Calculated properties

Crystal, System, Functional, Length of the newly formed Ga-N bond in the product [angstrom], Length of the newly formed C-In bond in the product [angstrom]
clean InN (101̄0) facet, "reaction Ga(CH3)3(g) → Ga(CH3)2* + CH3* (dissociative adsorption; Ga(CH3)2 goes to the N atom and CH3 to the In atom) at two top atoms that face each other across a trough (bare In and bare N), periodic surface cell, 1.61 nm²", r²SCAN+rVV10, 1.92, 2.20